* bare Ru(0001), reaction Hf(NMe2)4 → C8H23HfN4* + H* (by C-H scission; Hf(NMe2)4 = tetrakis(dimethylamido)hafnium) at a full inhibitor layer of benzenethiol (bound by PhSH → C6H5* + S* + ½ H2; 1.9 per nm²), 1.57 nm² cell, gas at 10 Pa: transition-state theory on optB88-vdW//r2SCAN+rVV10 (remark: not checked against measurements; the inhibitors move aside, over an unknown barrier; with estimated vibrations) Arrhenius activation energy of the reaction from the adsorbed state (250 °C) 0.78 eV, log10 of the rate constant of the reaction from the adsorbed state in s⁻¹ (250 °C) 1.1, log10 of the reverse rate constant in s⁻¹ (250 °C) 6.9, log10 of the reaction probability per collision (250 °C) -9.3
* dehydrated surface of amorphous SiO2 bearing strained, exposed Si centers and 1.4 free OH groups per square nanometer, reaction SnCl4 → SnCl3* + Cl*, 1.45 nm² surface unit cell: rev-vdW-DF2//r2SCAN+rVV10 (remark: not checked against measurements; one patch of a glass that a learned potential made; the slab has a lower form) reaction energy (from the separated reactants to the adsorbed products) -1.00 eV
* amorphous InGaZnO4 generated with a cooling rate of 3 K/ps, O atom (bonded to 3 In and 1 Zn; 2.84 Å from the defect) at interstitial H (charge -1; as a hydroxyl; nearest metals Zn at 2.3 Å, Zn at 2.6 Å, Zn at 2.6 Å, In at 2.7 Å and Zn at 2.9 Å): HSE06 on r2SCAN geometries (remark: such values missed their lab check; a learned potential made the glass; metals trap two of the electrons, and in HSE06 such forms are almost never as stable as charge +1; includes a lasting rearrangement of the glass) quadrupole coupling C_Q of ¹⁷O 1.73 MHz
* bare monoclinic HfO2(-111), Cl atom (in Cl4Si2; bonded to Si; one of 2 alike) of reacted Si2Cl6 (split into Cl4Si2 (on Hf and O) and 2 × Cl (on Hf)), coverage 0.76 per nm²: PBEsol ΔSCF on r2SCAN+rVV10 geometries (remark: not checked against measurements; other products may be lower) core-level Cl 2p3/2 binding-energy shift (relative to Cl bonded to Si in gaseous Si2Cl6) -0.91 eV
* an intermediate of the gas-phase oxidative addition Ni(CO)3 + SiH4 → NiH(SiH3)(CO)3, singlet, with both the old and the new bonds: ωB97X-D3(BJ) Si-H distance (bond that the reaction breaks) 1.57 Å, Si-H Mayer bond order (bond that the reaction breaks) 0.66, Ni-Si distance (bond that the reaction forms) 2.52 Å, Ni-Si Mayer bond order (bond that the reaction forms) 0.39, Ni-H distance (bond that the reaction forms) 1.62 Å, Ni-H Mayer bond order (bond that the reaction forms) 0.31
* α-aluminum oxide, sulfur incorporated on the oxygen sublattice (S_O), spin-polarized, total moment 0 μB at charge state +2 and 1 μB at charge state +1: HISS + one-dimensional multiphonon theory with HSE06 coupling (remark: one charge is never the lowest (negative U); a lower electronic state was found; one vibration describes it poorly; such values missed their lab check badly, and real capture can be far faster) direct multiphonon capture cross-section at 300 K (hole capture at charge +1) 6.3e-18 cm²
* (110) face of molybdenum with one tungsten atom incorporated substitutionally in its first atomic layer: r2SCAN+rVV10 on rescaled rev-vdW-DF2 geometries (remark: the same calculation in rev-vdW-DF2 missed its lab check on pure metals) substitution energy (W taken from solid W, Mo returned to solid Mo) 0.20 eV, segregation energy (from the like site 4.4 Å deep, negative if this site is favored) 0.19 eV
* silicon, germanium-boron pair (Ge_Si–B_Si), charge -1, atom: B with 3 Si at 2.07 Å and 1 Ge at 2.15 Å, part of the defect: r2SCAN ΔSCF (remark: such values missed their lab check, which had only other elements; one k-point can split like atoms by about 0.3 eV) core-level B 1s binding-energy shift (relative to B on Si's site at charge -1) 0.08 eV, initial-state part of the B 1s shift (relative to B on Si's site at charge -1) 0.12 eV, final-state (screening) part of the B 1s shift (relative to B on Si's site at charge -1) -0.04 eV